Calculated properties

HSE06 gives the Si-La pair (Si_Zr–La_Zr) in baddeleyite (zirconium oxide) (charge 0, spin 1/2, about C1 symmetry, nucleus: O with 1 Si at 1.69 Å, 1 Zr at 2.20 Å and 1 La at 2.55 Å, 2.13 Å from the atom with the most spin) (remark: a lower, rearranged state exists) a smallest-magnitude principal value of the ¹⁷O hyperfine tensor of -37.2 MHz, a ¹⁷O A-tensor eigenvalue of intermediate magnitude of -37.8 MHz, a ¹⁷O principal hyperfine coupling constant (largest in magnitude) of -164 MHz and a core correction A_1c to the ¹⁷O Fermi-contact hyperfine coupling of 35.3 MHz.
HSE06 predicts that the Li-Ba pair (Li_i–Ba_Hf) in monoclinic hafnium dioxide (charge 0, spin 1/2, about C1 symmetry, nucleus: Hf with 7 O at 2.00 to 2.35 Å, 2.13 Å from the atom with the most spin) (remark: this charge is never the stable one) has a spin density integrated over the atom's Voronoi cell of -0.003 electrons and an atomic d spin population ρ_d (PAW sphere) of -0.003 electrons.
PBEsol on r²SCAN+rVV10 geometries predicts that a freestanding (101)-oriented tetragonal Hf0.5Zr0.5O2 (P42/nmc) thin film with a thickness of 6 cation layers (bare 1×2 slab, Hf and Zr on alternating cation planes, indices based on a 3.6 × 3.6 × 5.2 Å unit cell) (remark: not checked against measurements; it may have no barrier to the lower form; only metastable) has a surface energy per unit area (mean of both faces) of 1.19 J/m^2, an excess energy over the monoclinic bulk crystal (space group P21/c) of 385.9 meV per cation and a magnitude of the vacuum potential step across the slab of 0.04 eV.
r²SCAN+rVV10 gives a B interstitial defect in Ge4SeS3 (space group P-1, triclinic) (ordered alloy) (remark: this charge state isn't settled) a shortest B–S separation, defect charge +3 of 1.92 Å, a shortest B–S separation, defect charge +2 of 1.90 Å, a shortest B–S separation, defect charge +1 of 1.89 Å, a shortest B–S separation, defect charge -2 of 1.79 Å and a shortest B–S separation, defect charge -3 of 1.81 Å.
r²SCAN+rVV10 gives the band of the rock of CH3 bonded to C (mixed with the twist of CH2 bonded to C and Zn; the 5th highest in wavenumber of 5 such; one mode per cell) at the reacting site after the step ZnEt2 → ZnEt* + Et* on bare Mo(110) (1.1 nm² cell) (remark: not checked against measurements; the product may have lower forms) an integrated IR absorption intensity per cell, polarised along the surface normal of 0.2 km/mol.
HSE06 predicts that the Zr-Y pair (Zr_Al–Y_Al) in 2H-aluminium nitride (charge -1, spin 1, about Cs symmetry, nucleus: Al with 4 N at 1.86 to 1.89 Å, 2.91 Å from the atom with the most spin, mean of 2 alike) (remark: sensitive to the k-mesh) has a spin density integrated over the atom's Voronoi cell of 0.061 electrons, a local s-channel spin population (PAW-sphere projection) of 0.001 electrons, an atomic p spin population ρ_p (PAW sphere) of 0.004 electrons and an atomic d spin population ρ_d (PAW sphere) of 0.010 electrons.
HSE06 ΔSCF on r²SCAN+rVV10 geometries gives a surface Ga atom (bonded to 3 O, and to O of the adsorbate; 0.1 Å below the adsorbate-free surface's top heavy atom; Ga-O 1.76 to 1.87 Å, Ga-adsorbate O 1.94 Å) beside reacted HCOOH (split into CHO2 (on Ga) and H (on O)) on bare β-Ga2O3(010) (coverage 0.73 per nm²) (remark: its lab check passed, but had no case like this; the surface is metastable, as it has a lower form; its calibration, in a metal, may not carry over; other products may be lower) a binding energy E_b of the gallium 2p3/2 level with respect to the vacuum level of the surface without adsorbates (calibrated to one measured line) of 1123.12 eV.
HSE06//r²SCAN+rVV10 gives the removal of one surface atom as GeCl2(g) on Ge(111):H (one H per top Ge atom) after 7.2 nm⁻² of the H is displaced by Cl (A = 1.25 nm² per surface cell) (remark: not checked against measurements; an upper bound) a ΔE_rem (minimum over sites found, any ligands supplied by the surface) of 3.37 eV.
ωB97M-V//ωB97X-D3(BJ) predicts that the reaction of SiF(NH2)3 with NH3 to form Si(NH2)4 and HF in the gas phase has a H(products) − H(reactants) at 298 K of 93.0 kJ/mol, a free enthalpy of reaction Δ_rG at 100 °C and 1 bar of 102.7 kJ/mol, a free enthalpy of reaction Δ_rG at 200 °C and 1 bar of 105.0 kJ/mol, a free enthalpy of reaction Δ_rG at 300 °C and 1 bar of 107.0 kJ/mol and a free enthalpy of reaction Δ_rG at 400 °C and 1 bar of 108.9 kJ/mol.
HSE06 ΔSCF predicts that a Si atom (bonded to 1 H at 1.70 Å and 4 Si at 2.33 to 2.53 Å; bonded to the added H; 7.9 Å into the Si from the interface) at interstitial H (charge -1; 8.5 Å into the Si from the interface) in a stack of SiO2/Si(111) (remark: atoms' shifts narrowly missed their lab check; one small model of the interface; the frozen core made Si's shifts 12% too large in test molecules) has a Si 2p binding energy shift with respect to the same atom without the defect of -0.51 eV.
ωB97M-V/C-PCM//B3LYP-D4 gives the aqueous acid hydrolysis with H3O⁺ of the Hf–O bond of Hf(OH)3–OSi(OH)3 (cluster model of Hf silicate) (microsolvated by 3 additional H2O, c(etchant) = 1 mol/L, bond hydrolysis) (remark: this method missed its lab check; the change with temperature is unreliable; the metal has fewer neighbors than in many solids, so may react far more easily than its film; the metal may hold too few waters; ωB97M-V's barriers on metals are below measured ones; forms with a further bridge, which can be much lower, were left out) a log10 of the pseudo-first-order Eyring rate constant per bond in s⁻¹ at 80 °C and 1 mol/L etchant of 3.8 and a log10 of the pseudo-first-order Eyring rate constant per bond in s⁻¹ at 160 °C and 1 mol/L etchant of 5.2.
dielectric-dependent r²SCAN hybrid on r²SCAN geometries predicts that Pd on Si's site at the 90° Shockley partial in elemental silicon (space group Fd-3m, cubic) (Burgers vector 1/6⟨112⟩, line along ⟨110⟩, glide plane (111), core structure: glide set, with the single-period reconstruction, one defect per 15.4 Å of line) (remark: the same calculation in r2SCAN missed its lab check) has a defect–dislocation binding energy for q = 0, positive for attraction of 1.82 eV.